First-principles data

Compound  Space group  Case  Method  Remark  Result
La<sub>2</sub>GeBr<sub>2</sub>  P-3m1, no. 164  [1-100]–[11-20] shear strain: +1.12%  HLE16  doubtful  harmonic mean of the directional hole effective masses 2.891 m0
Cd<sub>5</sub>OTe<sub>4</sub>  I-4m2, no. 119  -3.6% strain along [001], no Poisson relaxation  DFT (PBEsol)  -  harmonic mean of the directional hole effective masses 0.656 m0; strain energy per atom 6.665 meV atom⁻¹; σ (uniaxial, tension positive) -2.042 GPa
MgCdZn4Se6  P3m1  -2.25% uniaxial strain along [1-100]  MS-PBEl  -  harmonic mean of the directional hole effective masses 0.422 m0
PbHg<sub>4</sub>SeTe<sub>4</sub>  Imm2, no. 44  lattice fixed to that of CdHg<sub>4</sub>SeTe<sub>4</sub>  DFT (PBEsol)  -  harmonic mean of the directional hole effective masses 2.308 m0
orthorhombic SrSnO3  Pnma  +1.8% shear strain between [001] and [010]  r2SCAN+D3(BJ)-ATM  -  harmonic mean of the directional hole effective masses 1.858 m0; strain energy per atom 1.200 meV atom⁻¹; shear stress 1.620 GPa
RbYIn<sub>2</sub>Cl<sub>6</sub>  R3, no. 146  -  r2SCAN meta-GGA  doubtful: it relaxed to a cell whose proportions differ from the given one's by over 8%  harmonic mean of the directional hole effective masses 7.413 m0
RbK4AuAs2  R-3m  -  r2SCAN meta-GGA  doubtful  harmonic mean of the directional hole effective masses 0.932 m0
Ba<sub>6</sub>HfTi<sub>3</sub>O<sub>14</sub>  Amm2, no. 38  lattice fixed to that of Ba<sub>6</sub>HfZr<sub>3</sub>O<sub>14</sub>  DFT (PBEsol)  doubtful  harmonic mean of the directional hole effective masses 5.124 m0
LaPb2TaO6  I4/m  -  r2SCAN meta-GGA  -  harmonic mean of the directional hole effective masses 0.663 m0
YCdAsO  P4/nmm, no. 129  -  LDA+SOC  -  harmonic mean of the directional hole effective masses 0.234 m0
tellurium hexafluoride  Im-3m, no. 229  at 6 GPa  HSE06+D3  doubtful  harmonic mean of the directional hole effective masses 4.544 m0
xenon difluoride  I4/mmm, no. 139  +1.5% [001] uniaxial strain  DFT-LDA  -  harmonic mean of the directional hole effective masses 1.137 m0; strain energy per atom 0.589 meV atom⁻¹; σ (uniaxial, tension positive) 0.856 GPa
β-gallium(II) sulfide  P6<sub>3</sub>/mmc, no. 194  -  MS1  -  harmonic mean of the directional hole effective masses 0.559 m0
SnClI  Pnma, no. 62  -  rev-vdW-DF2  doubtful  harmonic mean of the directional hole effective masses 0.606 m0
NaAg<sub>2</sub>YCl<sub>6</sub>  R3, no. 146  -  DFT (PBEsol)  -  harmonic mean of the directional hole effective masses 1.602 m0; G<sub>VRH</sub> 7.09 GPa; aggregate Young's modulus Y (VRH) 19.89 GPa; elastic constant C<sub>11</sub> 43.46 GPa; elastic constant C<sub>12</sub> 29.45 GPa
CsPbCO<sub>3</sub>H  P-6m2, no. 187  at 1.5 GPa  GLLB-SC  -  harmonic mean of the directional hole effective masses 0.279 m0